Computed values

compound; symmetry; case; functional; CBM depth below vacuum [eV]; experiment
mercury(II) telluride (HgTe); F-43m, #216; (110) slab, film thickness 9.4 Å; PBE; 4.34; HgTe (F-43m): electron affinity 5.5 eV